Calculations on B on Si's site next to P on Si's site in α-quartz SiO2 (P3221) (in its lowest form at each charge) with DFT-HSE06 (remark: not checked against measurements) yield a relaxation volume in charge state +1 with the Fermi level at the valence band maximum of -29.8 Å³ and a relaxation volume for q = +1, EF at the CBM of -12.9 Å³.
With LAK on r2SCAN geometries, we obtain for an O atom (bonded to 1 In and 2 Ga at 1.81 to 2.18 Å) in low-density non-crystalline InGaZnO4 (mass density 5.53 g/cm³) (quenched structure 5, no defects) (remark: such values missed their lab check; a learned potential made the glass; the sign means little, as η is near 1) a nuclear quadrupole coupling constant C_Q of ¹⁷O of -3.86 MHz.
With DFT-r2SCAN, we obtain for a freestanding NW (wire axis ∥ [111], D = 0.48 nm) of cubic titanium nitride (Fm-3m, no. 225) (periodic Ti7N7 cell of 14 atoms, current parallel to the wire, at 300 K) (remark: not checked against measurements; magnetic here, unlike the bulk, perhaps spuriously; another spin state competes; very sensitive to the Fermi level) a Sharvin conductance of 0.495 G₀, an area-specific ballistic conductance G_bal/A of 0.212 ×10¹⁵ S/m², a (G_bal/A)/(G_bal/A)_bulk of 0.161, a conductivity ratio σ/σ_bulk assuming equal, constant relaxation times of 0.0401 and a ratio of majority-spin to total ballistic conductance of 70 %.
Calculations on C on Si's site at the Lomer edge dislocation in Si (Fd-3m) (Burgers vector 1/2⟨110⟩, line along ⟨110⟩, glide plane (001), core structure: 5/7 ring, one defect per 15.4 Å of line) with dielectric-dependent r2SCAN hybrid on r2SCAN geometries (remark: the same calculation in r2SCAN missed its lab check; the crystal between the cell's cores is strongly sheared) yield a segregation energy to the dislocation for charge state 0, sign chosen so that positive means attraction of 1.91 eV.
Calculations on the fourth transition state in the aqueous cleavage of the Si-N bond of SiF3-NHSiH3 (a cluster model of silicon nitride) by H3PO4 with H3O⁺ (3 further explicit waters, etchant at 1 mol/L, its parts already together, associative path; at this point: Si-N breaks and H transfer) with ωB97M-V/SMD//B3LYP-D4 yield a Si–N(leaving group) Wiberg bond index of 0.03, a central Si atomic charge (IAO) of 2.02 e and a partial charge on the leaving nitrogen from intrinsic atomic orbital analysis of -1.02 e.
With a collision-limit estimate on r2SCAN-D4//PBE0-D3(BJ), we obtain for the gas-phase reaction AlCl(NMe2)2 → Al(NMe2)2 + Cl (remark: not checked against measurements) an upper-bound log10 k(p→∞) at 200 °C, with k in s⁻¹ of -37.9, an upper-bound log10 k(p→∞) at 300 °C, with k in s⁻¹ of -28.3 and an upper-bound log10 k(p→∞) at 400 °C, with k in s⁻¹ of -21.6.
Calculations on CsCl-type NiAl(110) capped with a thin melt-quenched SiO2 layer (layer areal density 39 atoms/nm², average of 2 samples, 93 Å² in-plane cell) with DFT-r2SCAN (remark: not checked against measurements; a learned potential made the layer) yield a fraction of reflected electrons with conserved in-plane wavevector of 0.51 and a fraction of electrons reflected into a different band of 0.10.
With DFT-HSE06, we obtain for a vacant O site near the interface of the Hf0.5Zr0.5O2/SiO2 stack on the (001) face of Si (1.8 Å into the amorphous Hf0.5Zr0.5O2 from interface 3, the second interface of SiO2 with Hf0.5Zr0.5O2, at a site bonded to 1 Hf + 1 Si) (remark: one site in one model; not converged with the cell's size; a lower structure may be missing; this method missed its lab check) a U_eff = E(q+1) + E(q−1) − 2E(q) at q = +1 of -2.57 eV.
Calculations on the Sc_Hf-H_i complex in monoclinic hafnium oxide (spin state with total moment 1 μB for defect charge -1 and 0 μB for defect charge -2) with DFT-r2SCAN (remark: one charge is never the lowest (negative U); the pair isn't bound at some charges; one vibration describes it poorly; such barriers missed their lab check, and real ones can be far lower) yield a classical barrier for electron capture at charge state -1 (configuration-coordinate diagram) of 0.28 eV.
Calculations on the reaction N-H* + WF6 → N-WF5* + HF (first ligand exchange) on NH2/NH-terminated β-Si3N4(0001) (6.0 NH2 nm⁻², 6.0 NH nm⁻²) (periodic surface cell, 1.50 nm²) with RPBE//r2SCAN+rVV10 (remark: r2SCAN+rVV10 missed its lab check on barriers; other bonds change too) yield a forward reaction barrier from the adsorbed state of 0.87 eV, a relative energy of the transition state (zero = separated reactants) of 1.18 eV, an activation energy of the reverse reaction starting from the adsorbed products of 0.69 eV and an overall barrier height, largest energy difference between any state and a later, higher one, counting desorption of 1.18 eV.
With DFT-r2SCAN, we obtain for interstitial H at the coincidence interface of IrAl(110) with Ta-terminated WC-type TaN(0001) (most stable site, one solute atom per 1.14 nm², matched at 9:16 surface cells, rotated by 5.9°, TaN strained by -0.4% and -4.2%) (remark: an idealized interface, with no sites tried inside the TaN) a minimum H-Ta distance from the solute of 1.86 Å, a minimum H-Al distance from the solute of 1.95 Å, a minimum H-Ir distance from the solute of 2.56 Å, a Q_Bader(H solute) of -0.82 e and a volume of the Voronoi polyhedron around the H solute of 9.1 Å³.
With rev-vdW-DF2, we obtain for Nb on W's site in free-standing monolayer WSSe (Janus 2H) (remark: not checked against measurements) a formation energy for q = 0, chemical potentials from bcc Nb and bcc W of -0.63 eV.
Calculations on a shorted capacitor of polar (Pca21) Hf0.5Zr0.5O2 (001) between Mo(110) electrodes (8 cation planes thick, ordered alloy, bcc Mo strained to fit the film, abrupt single-domain model, polarization counted from cubic fluorite, with 1/6 O removed for each outermost cation at its top interface, polarized away from the top interface) with LDA on r2SCAN+rVV10 geometries (remark: not checked against measurements) yield a top-interface n-type SBH change from its stoichiometric value of 0.06 eV.
With DFT-HSE06, we obtain for Ge on N's site in wurtzite GaN (P63mc) (charge +2, spin 3/2, about C3v symmetry, nucleus: Ga with 3 N at 1.90 Å and 1 Ge at 2.39 Å, 2.39 Å from the atom with the most spin, mean of 3 alike) (remark: the isotropic part lacks core polarization) an isotropic hyperfine parameter a(⁶⁹Ga) of -26.6 MHz and a ⁶⁹Ga anisotropic hyperfine parameter b (A∥ = a + 2b) of 17.8 MHz.
With rev-vdW-DF2, we obtain for the surface reaction CH3N(CH2)NH2* + O* ⟶ CH3N(CH)NH2* + OH* on the Ru(0001) slab a r(C···H) of the scissile bond in the transition structure of 1.53 Å, a H–O distance in the transition state, forming bond of 1.28 Å, an imaginary frequency of the transition state (magnitude, rigid slab) of 1549 cm^-1, a net atomic Bader charges summed over the adsorbate in the transition state of -0.92 e and a zero-point vibrational energy correction to the forward reaction barrier of -0.18 eV.
With RPBE//rev-vdW-DF2, we obtain for OH adsorbed on Mo(110) precovered with 2.3 (Cp) per nm² (1.75 nm² cell) (remark: the same calculation in rev-vdW-DF2 missed its lab check on clean surfaces; the clean surface's cell may differ in width) a change in adsorption energy relative to the clean surface (positive = weaker binding) of 0.28 eV.
Calculations on the Σ21 (541)[-111] symmetric tilt grain boundary in CsCl-type RhAl with DFT-r2SCAN (remark: not checked against measurements) yield a grain boundary energy of 1.472 J/m^2 and an area-normalised excess volume of 0.34 Å.
Calculations on the gas-phase abstraction Ru(C2H5)Cp(CO)2 + CH3 → Ru(CH3CH)Cp(CO)2 + CH4 with PW6B95-D3(BJ)//ωB97X-D3(BJ) (remark: the same calculation in ωB97M-V missed its lab check on transition metals' reaction enthalpies) yield a ΔH_rxn at 298 K of -39.9 kJ/mol.
Calculations on an In atom (bonded to 5 O and 1 H; to 6 O without the defect; 1.94 Å from the defect) at an O vacancy holding one H (charge -1; as H on metal; the missing O was bonded to 2 In and 1 Ga; nearest metals Ga at 1.7 Å, In at 2.1 Å, Zn at 2.7 Å, In at 3.4 Å and Zn at 3.5 Å) in a-In–Ga–Zn–O with cation ratio In:Ga:Zn = 4:2:3 with LAK on r2SCAN geometries (remark: such values missed their lab check, which had only other elements; a learned potential made the glass; it may ionize in a larger cell; metals trap two of the electrons, and in HSE06 such forms are almost never as stable as charge +1; includes a lasting rearrangement of the glass) yield a ¹¹⁵In quadrupolar coupling constant C_Q of 173 MHz.
With RPBE, we obtain for Ni on Pd(111) in pseudomorphic registry (remark: the same calculation in r2SCAN+rVV10 missed its lab check on wetting; the slab's magnetism may be an artefact) a layer 1 addition energy per atom, relative to the equilibrium bulk metal (negative: wets) of 0.44 eV, a formation energy per atom of monolayer 2 relative to the unstrained bulk metal of 0.13 eV, a formation energy per atom of monolayer 3 relative to the unstrained bulk metal of 0.28 eV, a formation energy of the first monolayer per unit area, from the bulk metal and the bare substrate of 1.03 J/m^2, a monolayer binding energy per adatom, relative to atoms in vacuum, for the first ML (> 0 if bound) of 3.69 eV and an energy per atom to bury the first monolayer beneath the top substrate layer of -0.44 eV.
With rev-vdW-DF2, we obtain for the dissociation step *CH3N(CH2)CH2CH2N(CH3)CH3 → *CH3N(CH3)CH2CH2NCH3 + *CH2 on the (111) facet of NiSi terminated by both Ni and Si (remark: this method missed its lab check) an activation energy from the adsorbed reactant of 0.81 eV.
With BEEF-vdW on rescaled rev-vdW-DF2 geometries, we obtain for near-surface diffusion of atomic C into the Nb(110) slab (C areal density 1.6 nm⁻², from the energetically preferred site in the top 2.15 Å to that 2.15–4.3 Å below the surface) an energy barrier for the entire pathway, neglecting zero-point vibrational energy of 1.67 eV.
With LDA on r2SCAN+rVV10 geometries, we obtain for a free-standing (011) film of 8 cation layers cut from polar orthorhombic (Pca21) ZrO2 (polar axis c, with 1 HF taken up on each face per 38 Å² cell) (remark: not checked against measurements; it may have no barrier to the lower form; sensitive to the arrangement of H; only metastable) a ΔE_vac (P+ surface minus P− surface) of -1.67 eV.
With LAK on r2SCAN geometries, we obtain for an O atom (bonded to 2 In and 1 Ga; 2.80 Å from the defect) at an O vacancy (charge 0; the missing O was bonded to 3 Ga; nearest metals Ga at 1.5 Å, Ga at 1.7 Å, Ga at 2.5 Å, In at 3.0 Å and Ga at 3.3 Å) in amorphous indium-gallium oxide (1:1 In:Ga) (remark: such values missed their lab check; a learned potential made the glass; the sign means little, as η is near 1) a nuclear quadrupole coupling constant C_Q of ¹⁷O of -3.73 MHz.
Calculations on the reactant complex of the gas-phase oxidative addition Ir(acac)(cod) + HCl → IrH(acac)(cod)Cl (singlet; acac: acetylacetonate, cod: 1,5-cyclooctadiene) with ωB97M-V//ωB97X-D3(BJ) (remark: not checked against measurements) yield a 298 K enthalpy referenced to the isolated reactants of -32.1 kJ/mol.
Calculations on [Co(NH3)4(H2O)2]³⁺ dissolved in water (octahedral coordination, spin singlet) with ωB97M-V/SMD//B3LYP-D4 with no outer waters yield an IAO-derived charge on the cobalt atom of 1.36 e, an average intrinsic atomic orbital (IAO) charge per ammonia ligand of 0.32 e, a mean IAO partial charge on the H₂O ligands of 0.19 e and a highest IAO charge on any H atom of 0.450 e.
With DD-PBE0 on HSE06 geometries, we obtain for Cu on Si's site in 4H-SiC (P63mc) (4H polytype, charge +1, spin 1, on the hexagonal site of Si, about C1 symmetry, nucleus: Cu with 4 C at 2.00 to 2.02 Å, part of the defect, 2.01 Å from the atom with the most spin) (remark: transition-metal guests' couplings missed their lab check; much of the isotropic part may be the PAW potential's error; the orbital term is left out, and may be large) an A_iso(⁶³Cu) of -125 MHz.
Calculations on polar Pca2₁ orthorhombic Hf0.5Zr0.5O2 ((111) layer under equibiaxial strain of -3%, one Hf16Zr16O64 special quasi-random cell, domain-wall-free switching through Pbcm with oxygen displaced across the cation layers) with HSE06 on r2SCAN+rVV10 geometries yield a computed band gap Eg (at the transition state) of 5.5 eV.
With r2SCAN+rVV10, we obtain for HCl on amorphous Al2O3 with 7.2 OH/nm² (molecular adsorbate, areal density 0.90 nm⁻²) (remark: one small patch, and a learned potential made the glass; the surface is metastable, as it has a lower form; at best metastable, as a reacted form is lower in r2SCAN+rVV10) an energy cost of deforming the surface to its adsorbed geometry of 0.05 eV, a molecular deformation energy on adsorption of 0.03 eV, an interaction energy of adsorbate and substrate frozen in their adsorbed geometries of -0.61 eV, a change in nonlocal dispersion energy on adsorption of -0.13 eV, a zero-point vibrational energy difference upon adsorption of 0.06 eV and a highest-frequency harmonic mode of the adsorbate of 2388 cm^-1.
With optB88-vdW//rev-vdW-DF2, we obtain for scission of SiI2CH2CHCH2* into SiICH2CHCH2* and I* on the (100) face of the δ phase of Ni2Si terminated by Ni (axes b < a < c) (remark: not checked against measurements) a ΔEr (each adsorbed species calculated separately) of -0.28 eV.
With PBE0-D3(BJ)//ωB97X-D3(BJ), we obtain for the unimolecular decomposition of AlCl(NH2)(g) to Al(NH2)(g) and Cl(g) (remark: not checked against measurements) a bond dissociation energy at 0 K of 3.42 eV.
Calculations on (dimethylamino)trimethylsilane adsorbed on Si0.5Ge0.5(100), with OH on each dimer's Si and H on its Ge, on alternate sides of the row (supercell area 1.22 nm², p_gas = 10 Pa) with transition-state theory on HSE06-D3(BJ)//r2SCAN+rVV10 (remark: not checked against measurements; one random arrangement of the alloy) yield a log₁₀ of the equilibrium fractional surface coverage of the undissociated molecule at 250 °C, reactions excluded of -5.9.